Within PBEsol, Ag2BiGaO4 [P-3m1] is found to have a cell volume per atom of 14.6 A^3/atom.
Within PET-OMat-S (machine-learned potential), orthorhombic As4Ga5P [No. 44] is found to have a cell volume per atom of 23.2 A^3/atom.
Within MACE-MPA-0+D3(BJ) (machine-learned potential), monoclinic AgC2CuN2O2 [No. 12] (remark: doubtful: it relaxed to a cell whose proportions differ from the given one's by over 8%) is found to have a cell volume per atom of 14.2 A^3/atom.
Cd2HfSnO6 [R3] was studied in optB88-vdW, where its cell volume per atom equals 12.8 A^3/atom.